the gas-phase formation of MoO2BrCl and HCl from MoO2Cl2 and HBr by protonolysis was studied in ωB97M-V//ωB97X-D3(BJ) (remark: this method missed its lab check on activation energies), where its ΔH‡(298 K) relative to separated reactants on the singlet surface equals 53.4 kJ/mol. Within r2SCAN-D4//ωB97X-D3(BJ), the ligand-exchange reaction SiH2(CH3)2 + SiH4 → SiH3CH3 + SiH3CH3 in the gas phase (remark: not checked against measurements) is found to have a ΔH‡(298 K) relative to separated reactants on the singlet surface of 276.3 kJ/mol. the gas-phase protolysis Pt(CH3O)(MeCp)(CH3)2 + CH3OH → Pt(CH3O)2(MeCp)(CH3) + CH4 was studied in ωB97M-V//ωB97X-D3(BJ) (remark: this method missed its lab check on activation energies; part of the path wasn't followed, so the barrier may be higher), where its ΔH‡(298 K) relative to separated reactants on the singlet surface equals 164.5 kJ/mol. the gas-phase protolysis Sn(OH)2Cl2 + H2O → Sn(OH)3Cl + HCl was studied in ωB97M-V//ωB97X-D3(BJ) (remark: this method missed its lab check on activation energies; the saddle lies below the separated products), where its ΔH‡(298 K) relative to separated reactants on the singlet surface equals 35.7 kJ/mol. the gas-phase protolysis AlH(CH3)2 + (CH3)3CNH2 → Al((CH3)3CNH)(CH3)2 + H2 was studied in PBE0-D3(BJ)//ωB97X-D3(BJ) (remark: the same calculation in ωB97M-V missed its lab check on activation energies), where its ΔH‡(298 K) relative to separated reactants on the singlet surface equals -12.2 kJ/mol. Within r2SCAN-D4//ωB97X-D3(BJ), the gas-phase protolysis Ir(Me-amd)(CO)2 + HCl → IrCl(CO)2 + HMe-amd (HMe-amd: N,N'-dimethylacetamidine, Me-amd: N,N'-dimethylacetamidinate) (remark: the same calculation in ωB97M-V missed its lab check on activation energies; the saddle lies below the separated products) is found to have a ΔH‡(298 K) relative to separated reactants on the singlet surface of -7.2 kJ/mol. the gas-phase addition Mo((CH3)3CN)2Cl2 + SiH2Cl2 → Mo(SiH2ClNC(CH3)3)((CH3)3CN)Cl3 was studied in PW6B95-D3(BJ)//ωB97X-D3(BJ) (remark: not checked against measurements; part of the path wasn't followed, so the barrier may be higher), where its ΔH‡(298 K) relative to separated reactants on the singlet surface equals 51.4 kJ/mol. Within PBE0-D3(BJ)//ωB97X-D3(BJ), the gas-phase formation of VO(HCOO)Cl2 and HCl from VOCl3 and HCOOH by protonolysis (remark: the same calculation in ωB97M-V missed its lab check on activation energies; the saddle lies below the separated products) is found to have a ΔH‡(298 K) relative to separated reactants on the singlet surface of 23.7 kJ/mol. the gas-phase insertion reaction of SiF2 with SiCl(CH3)3 giving CH3SiCl(CH3)SiF2CH3 was studied in CCSD(T)//ωB97X-D3(BJ) (remark: the same calculation in ωB97M-V missed its lab check on activation energies), where its ΔH‡(298 K) relative to separated reactants on the singlet surface equals 151.5 kJ/mol. the gas-phase formation of Sn(CH3)F3 and CH4 from Sn(CH3)2F2 and HF by protonolysis was studied in ωB97M-V//ωB97X-D3(BJ) (remark: this method missed its lab check on activation energies), where its ΔH‡(298 K) relative to separated reactants on the singlet surface equals 93.0 kJ/mol. Within r2SCAN-D4//ωB97X-D3(BJ), the gas-phase formation of TaBrI4 and HBr from TaBr2I3 and HI by protonolysis (remark: the same calculation in ωB97M-V missed its lab check on activation energies) is found to have a ΔH‡(298 K) relative to separated reactants on the singlet surface of 20.8 kJ/mol. the gas-phase abstraction Mo((CH3)3CN)2Cl2 + SiCl3 → Mo((CH3)3CN)2Cl + SiCl4 was studied in ωB97M-V//ωB97X-D3(BJ) (remark: this method missed its lab check on activation energies), where its activation enthalpy ΔH‡ at 298 K for the doublet pathway from isolated reactants equals -0.6 kJ/mol. the gas-phase reaction CH3CH2NH2 → C2H4 + NH3 was studied in r2SCAN-D4//PBE0-D3(BJ) (remark: the same calculation in ωB97M-V missed its lab check on main-group barriers), where its ΔH‡ at 298 K for one step equals 270.9 kJ/mol. the gas-phase ligand exchange Al(CH3CH(CH3)O)(CH3)2 + GeH4 → AlH(CH3)2 + GeH3OCH(CH3)2 was studied in ωB97M-V//ωB97X-D3(BJ) (remark: not checked against measurements; the saddle lies below the separated products), where its ΔH‡(298 K) relative to separated reactants on the singlet surface equals 44.3 kJ/mol. the gas-phase protolysis TaFI4 + HF → TaF2I3 + HI was studied in CCSD(T)//ωB97X-D3(BJ) (remark: the same calculation in ωB97M-V missed its lab check on activation energies; its basis overbinds saddles with such heavy atoms, so the barrier is probably too low), where its ΔH‡(298 K) relative to separated reactants on the singlet surface equals 5.4 kJ/mol. Within PW6B95-D3(BJ)//ωB97X-D3(BJ), the gas-phase formation of Mo(OOH)Cl3 and HCl from MoCl4 and H2O2 by protonolysis (remark: the same calculation in ωB97M-V missed its lab check on activation energies) is found to have a H(TS) − H(separated reactants) at 298 K on the triplet (S = 1) surface of 8.0 kJ/mol. Within ωB97M-V//ωB97X-D3(BJ), the gas-phase formation of SiHI2OCH(CH3)2 and H2 from SiH2I2 and CH3CH(CH3)OH by protonolysis (remark: this method missed its lab check on activation energies) is found to have a ΔH‡(298 K) relative to separated reactants on the singlet surface of 104.6 kJ/mol. the protonolysis channel of the gas-phase NbF5 + CH3C(O)OH reaction leading to Nb(CH3C(O)O)F4 + HF was studied in PW6B95-D3(BJ)//ωB97X-D3(BJ) (remark: the same calculation in ωB97M-V missed its lab check on activation energies; the saddle lies below the separated products), where its ΔH‡(298 K) relative to separated reactants on the singlet surface equals -8.8 kJ/mol. Within PW6B95-D3(BJ)//ωB97X-D3(BJ), the gas-phase protolysis MnCp2 + CH3C(O)OH → Mn(CH3C(O)O)Cp + CpH (remark: the same calculation in ωB97M-V missed its lab check on activation energies; a ground state's spin is unsure) is found to have an activation enthalpy at 298 K (from separated reactants, sextet path) of 1.0 kJ/mol. the exchange reaction Si(CH3)3(OCH3)(g) + Al(CH3)3(g) → Si(CH3)4(g) + Al(CH3O)(CH3)2(g) was studied in PBE0-D3(BJ)//ωB97X-D3(BJ) (remark: not checked against measurements), where its ΔH‡(298 K) relative to separated reactants on the singlet surface equals 42.7 kJ/mol. the exchange reaction TiH3F(g) + SiH4(g) → TiH4(g) + SiH3F(g) was studied in PW6B95-D3(BJ)//ωB97X-D3(BJ) (remark: not checked against measurements; the saddle lies below the separated products), where its ΔH‡(298 K) relative to separated reactants on the singlet surface equals 89.4 kJ/mol. Within r2SCAN-D4//ωB97X-D3(BJ), the formation of Si(CH3)3 and CH4 from SiH(CH3)3 and CH3 via gas-phase abstraction (remark: the same calculation in ωB97M-V missed its lab check on activation energies) is found to have an activation enthalpy ΔH‡ at 298 K for the doublet pathway from isolated reactants of 24.7 kJ/mol. Within PBE0-D3(BJ)//ωB97X-D3(BJ), the gas-phase ligand exchange GaHF2 + SiH4 → GaH2F + SiH3F (remark: not checked against measurements) is found to have a ΔH‡(298 K) relative to separated reactants on the singlet surface of 16.5 kJ/mol. the gas-phase protolysis MoH2(EtCp)2 + N2H4 → MoH2(NH2NH)(EtCp) + EtCpH (EtCpH: 1-ethylcyclopentadiene) was studied in ωB97M-V//ωB97X-D3(BJ) (remark: this method missed its lab check on activation energies), where its ΔH‡(298 K) relative to separated reactants on the singlet surface equals 158.0 kJ/mol. Within CCSD(T)//ωB97X-D3(BJ), the gas-phase protolysis SiBrI3 + HI → SiI4 + HBr (remark: the same calculation in ωB97M-V missed its lab check on activation energies; its basis overbinds saddles with such heavy atoms, so the barrier is probably too low) is found to have a ΔH‡(298 K) relative to separated reactants on the singlet surface of 172.0 kJ/mol. Within ωB97M-V//ωB97X-D3(BJ), the gas-phase formation of Al(CH3S)(CH3)Cl and CH4 from Al(CH3)2Cl and CH3SH by protonolysis (remark: this method missed its lab check on activation energies) is found to have a ΔH‡(298 K) relative to separated reactants on the singlet surface of 22.5 kJ/mol. Within r2SCAN-D4//ωB97X-D3(BJ), the gas-phase reaction of (1,3-butadiene)(cyclopentadienyl)rhodium with HBr to form Rh(CH2CHCHCH2)Br and cyclopentadiene (remark: the same calculation in ωB97M-V missed its lab check on activation energies; the saddle lies below the separated products) is found to have a ΔH‡(298 K) relative to separated reactants on the singlet surface of 59.7 kJ/mol. Within PBE0-D3(BJ)//ωB97X-D3(BJ), the gas-phase reaction Si(CH3)3(OCH3) + SiCl(OSiH3)3 → SiCl(CH3)3 + Si(OCH3)(OSiH3)3 (second reactant: a molecular model of a chloride; surface modeled: silica) (remark: not checked against measurements; part of the path wasn't followed, so the barrier may be higher; a lower saddle may exist) is found to have a ΔH‡(298 K) relative to separated reactants on the singlet surface of 98.8 kJ/mol. the gas-phase oxidative-addition pathway from IrCl(CO)3 + SiH2Cl2 to IrH(SiHCl2)Cl(CO)3 was studied in CCSD(T)//ωB97X-D3(BJ) (remark: the same calculation in ωB97M-V missed its lab check on activation energies; its basis overbinds saddles with such heavy atoms, so the barrier is probably too low), where its ΔH‡(298 K) relative to separated reactants on the singlet surface equals 17.4 kJ/mol. the gas-phase abstraction Ti(N(CH3)2)2Cl2 + CH3 → Ti(N(CH3)2)2Cl + CH3Cl was studied in PW6B95-D3(BJ)//ωB97X-D3(BJ) (remark: the same calculation in ωB97M-V missed its lab check on activation energies; the saddle lies below the separated products), where its activation enthalpy ΔH‡ at 298 K for the doublet pathway from isolated reactants equals 67.1 kJ/mol. the addition reaction RuOF4 + HF → Ru(OH)F5 in the gas phase was studied in r2SCAN-D4//ωB97X-D3(BJ) (remark: not checked against measurements; spin-contaminated), where its ΔH‡(298 K) relative to separated reactants on the singlet surface equals 105.2 kJ/mol. Within PBE0-D3(BJ)//ωB97X-D3(BJ), the gas-phase abstraction W((CH3)3CN)2(N(CH3)2)2 + H → W(CH3C(CH2)(CH3)N)((CH3)3CN)(N(CH3)2)2 + H2 (remark: the same calculation in ωB97M-V missed its lab check on activation energies) is found to have an activation enthalpy ΔH‡ at 298 K for the doublet pathway from isolated reactants of 26.8 kJ/mol.